At the r²SCANh level, TaAcRa₂O₆ in I4/m shows a ΔHf of -3.28 eV/atom.
At the DFT (r2SCAN) level, MnLaSiN₃ in Cm shows a highest magnetic moment on any atom of 3.49 Bohr magnetons, a μ_0M_s of 0.00 T and a min(E_non-FM) − EFM of -306 meV per magnetic atom.